First-principles data

Formula & Space group & Method & Energy spacing of the two uppermost valence bands [eV] \\
\hline
TlPdAuCl$_{6}$ & Cm & r²SCAN+rVV10 & 0.27 \\